formula & symmetry & method & remark & result \\
\hline
C$_{14}$H$_{10}$S$_{5}$ & No. 2 & r2SCAN+rVV10 shifted to the HSE06 gap & - & RI (long-wavelength limit) 1.98; electronic part of the relative permittivity (ε$_{el}$) 3.93; n at 589 nm 2.06; birefringence in the long-wavelength limit 0.499; Δn(589 nm) 0.576; ν$_{d}$ 15 \\
Ba$_{12}$Zn$_{6}$Al & No. 204 & r²SCAN & metallic, and in good metals electrons carry most of the heat & bulk modulus divided by modulus of rigidity 1.91; P-wave velocity V$_{P}$ 2.37 km s⁻¹; shear wave velocity 1.31 km s⁻¹; average speed of sound 1.46 km s⁻¹; T$_{Debye}$ 125 K; lower limit of lattice thermal conductivity 0.23 W/mK \\
HfTi2Ga2 & P4/mbm & r²SCAN & - & Fermi-level density of states 0.75 per eV per atom \\
NbSn$_{2}$ & No. 70 & r²SCAN & - & C$_{44}$ 34.7 GPa; C$_{55}$ 52.7 GPa; C$_{66}$ 55.6 GPa \\
CeSeBr & P21/c & r2SCAN+rVV10 & - & spin splitting between the valence band edges 1.15 eV; opposite-spin conduction band edge above the CBM 0.68 eV \\
Ag2GeTe4 & I-42m & r2SCAN+rVV10 & - & ε$_{1}$ at 633 nm 0.07; imaginary part of the relative permittivity at 633 nm 5.7 \\
Zr$_{3}$N & No. 67 & r²SCAN & - & abs. cross section per particle volume (small sphere in water, 400–700 nm) 17 μm²/μm³; abs. cross section per particle volume (small sphere in water, 700–1350 nm) 4.7 μm²/μm³ \\
Pb$_{2}$NbO$_{2}$(SeO$_{3}$)$_{2}$Br & No. 4 & r²SCAN & - & d$_{NN}$(Se–O) 1.67 Å; d$_{NN}$(Nb–O) 1.77 Å; d$_{NN}$(Pb–O) 2.47 Å; d$_{NN}$(Pb–Br) 3.04 Å \\
Ba$_{3}$Zn$_{2}$In$_{2}$ & No. 12 & r²SCAN & - & volume per atom 35.3 Å³ per atom \\
BaSrZnGe & No. 216 & r²SCAN & - & Fermi-level density of states 0.060 per eV per atom \\
Ca$_{2}$Ir$_{4}$AlSi$_{3}$ & No. 115 & r²SCAN & - & volume per atom 16.9 Å³ per atom \\
La2Rh4GaGe3 & P-4m2 & r²SCAN & - & EFG V$_{zz}$ (La) 3.50 ×10²¹ V/m²; lanthanum electric field gradient (EFG) asymmetry parameter 0.22; absolute value of eQV_zz/h at the lanthanum nucleus 17.4 MHz; highest-frequency La NQR line 3.72 MHz; EFG V$_{zz}$ (Ga) -2.70 ×10²¹ V/m²; gallium electric field gradient (EFG) asymmetry parameter 0.00 \\